Computed values

1. ScHfN2 (scandium hafnium nitride) [P4/mmm], (110) surface, film thickness 6.7 Å: PBEsol calculated E_gap 0.00 eV
2. beta-SrCN2 [R-3m], (11-20) surface, film thickness 5.9 Å: HSE06 calculated E_gap 3.00 eV
3. BaMg2AgIn [Fmm2]: r²SCAN calculated E_gap 0.00 eV
4. Hf3RhPd2Al3, (10-10) film, about 12 Å thick (on the ordered crystal's own axes): HISS calculated E_gap 0.00 eV
5. Mn2Zn5 [C2/c]: HISS (remark: not the ground state) calculated E_gap 0.00 eV
6. TaRhGe (tantalum rhodium germanide) [Pnma], (010) surface, film thickness 5.7 Å: PBEsol calculated E_gap 0.00 eV
7. Na3CoO2 (sodium cobalt oxide) [P4_2/mnm], (100) surface, film thickness 13.9 Å: HISS calculated E_gap 2.21 eV
8. SrRuIrSi2 (strontium ruthenium iridium silicide) [I-4m2], (100) surface, film thickness 12.5 Å: HSEsol calculated E_gap 0.00 eV
9. intermetallic ZnAl3 [P4/mmm], (110) surface, film thickness 6.0 Å: r²SCAN calculated E_gap 0.00 eV
10. intermetallic NbAu4 [I4/mmm], (101) surface, film thickness 5.7 Å: HSE06 calculated E_gap 0.00 eV
11. Na2AgPO4 [I-42m]: r²SCAN calculated E_gap 2.12 eV
12. intermetallic Sc4FeGa [C2/c], (110) surface, film thickness 12.5 Å: HSE06 calculated E_gap 0.00 eV
13. Mg2Ni3As (magnesium nickel arsenide) [P6_3/mmc], (10-10) surface, film thickness 4.3 Å: HSE06 calculated E_gap 0.00 eV
14. intermetallic AuCu5Sn6 [P-31m], (11-20) surface, film thickness 3.6 Å: HSE06 calculated E_gap 0.00 eV
15. Sc4GeTe4 [C2/m], (110) surface, film thickness 7.6 Å: HSE06 calculated E_gap 1.08 eV
16. intermetallic Ca2Ir2Ni [Immm]: PBEsol calculated E_gap 0.00 eV